Calculated properties

[r²SCAN+rVV10] pristine monoclinic HfO2(-111), Xe atom (bonded to 2 F) of intact adsorbed XeF2, coverage 0.76 × 10¹⁴ cm⁻² (remark: at best metastable, as a reacted form is lower): minimum Xe–F bond length = 1.96 angstrom, Xe-F bond length (max) = 2.10 angstrom, height relative to the topmost heavy atom of the surface before adsorption = 2.1 angstrom
[DFT-PBEsol] α-cristobalite SiO2(101) surface with 4.9 single silanol groups per nm², band of the O-H stretch of weakly hydrogen-bonded OH bonded to Si (the lower in wavenumber of 2 such; one mode per cell) at the reacting site before the step O-H* + Ir(MeCp)(chd) → O-Ir(chd)* + MeCpH (chd = 1,3-cyclohexadiene), 1.6 nm² per periodic cell (remark: not checked against measurements): out-of-plane IR intensity per cell = 14 km/mol